Calculated properties

| Compound | Case | Theory | Remark | Result |
|---|---|---|---|---|
| a-SiO$_2$ surface at a coverage of 4.1 Si-CH$_3$ nm⁻² | etch step (*O)2Si(CH3)2 + HF(g) + NH3(g) → (*O)SiF(CH3)2 + *OH + NH3(g) (HF breaking the Si-O back bond, with NH3 as the proton's relay), reacting Si: initial d(Si-O) = 1.64, 1.65 Å, d(Si-C) = 1.84, 1.85 Å, 1.64 Å bond broken, 1.45 nm² supercell | RPBE//r2SCAN+rVV10 | not checked against measurements; a better way to the gas may need less; may include the release of crowding strain; one patch of a glass that a learned potential made; one site of one small amorphous model | desorption energy E$_{des}$ of the volatile product 0.16 eV |
| amorphous Si$_3$N$_4$ with surface concentrations [F] = 4.3 nm⁻² and [NH] = 4.3 nm⁻² | etch step (*N)2(*NH)SiF + HF(g) + H2O(g) → (*N)(*NH)SiF2 + *NH + H2O(g) (HF breaking the Si-N back bond (to *N), with H2O as the proton's relay), at the Si atom initially bonded to one F (1.59 Å) and three N (1.69, 1.80, 1.84 Å), 1.80 Å bond cleaved, 1.16 nm² surface cell | r2SCAN+rVV10 | not checked against measurements; a better way to the gas may need less; a ligand bridges two atoms, which the equation doesn't show; its edge-sharing tetrahedra may be unusually reactive; one patch of a glass that a learned potential made; one site of one small amorphous model; the surface is metastable, as it has a lower form | desorption energy E$_{des}$ of the volatile product 0.54 eV |
| H/Si(100)-(2×1) with one H at each end of every dimer | reaction Si-H* + Sn(iPr)(NMe2)3 → Si-Sn(iPr)(NMe2)2* + HNMe2 (ligand exchange on a hydrogen-ended surface), slab area 1.18 nm² per cell | r2SCAN+rVV10 | not checked against measurements; includes a rearrangement after desorption | desorption energy of the gaseous byproduct -0.26 eV |